Calculated properties

NaVSi2O6 pyroxene by r2SCAN+U → abs(CQ) for V 10.4 MHz, highest ν_NQR(V) 2.23 MHz, electric field gradient (EFG) Vzz at silicon nuclei -3.05 ×10²¹ V/m², EFG asymmetry (Si) 0.14
rhombohedral Rb3Ag3MgBr8 (R-3m) by r2SCAN+rVV10 → Mg–Br nearest-neighbor distance 2.72 Å, Ag–Br nearest-neighbor distance 2.87 Å, Rb–Br nearest-neighbor distance 3.34 Å